DFT results

The reaction Sn-O-H* + AlMe3 → Sn-O-AlMe2* + CH4 (next cycle's ligand exchange; following O-H* + SnCl4 → O-SnCl3* + HCl and then O-SnCl3* + H2O → O-SnCl2(OH)* + HCl and then O-SnCl2(OH)* + H2O → O-SnCl(OH)2* + HCl and then O-SnCl(OH)2* + H2O → O-Sn(OH)3* + HCl; the grafted Sn is bonded to one O and one OH of the surface) on low-cristobalite SiO₂(101) carrying 4.9 single (Q³) SiOH groups per 100 Å² (lateral cell size 1.63 nm²) was studied in transition-state theory on RPBE//r²SCAN+rVV10 (remark: r2SCAN+rVV10 missed its lab check on barriers; the starting surface has a lower form), where its log10(kf/s⁻¹) at 100 °C starting from the adsorbed pre-reaction complex equals 11.0, its log10(kf/s⁻¹) at 200 °C starting from the adsorbed pre-reaction complex equals 11.3, its log10(kf/s⁻¹) at 300 °C starting from the adsorbed pre-reaction complex equals 11.5 and its log10(kf/s⁻¹) at 400 °C starting from the adsorbed pre-reaction complex equals 11.6. Within transition-state theory on RPBE//r²SCAN+rVV10, the etch step (*Si)2(*SiH)SiF + HF(g) + H2O(g) → (*Si)(*SiH)SiF2 + *SiH + H2O(g) (HF breaking the Si-Si back bond, with H2O as the proton's relay; doped with As; As in place of a subsurface Si, two bonds from the site) on Si(100)-(2×1), with one H on each dimer atom (1.18 nm² cell) (remark: r2SCAN+rVV10 missed its lab check on barriers; a lower path may exist; a state is metallic, and so sensitive to the k-mesh; for very heavy doping, and the dopant's effect is uncertain by about 0.1 eV) is found to have a log₁₀[k(25 °C)/s⁻¹] for reaction from the adsorbed complex of -9.6.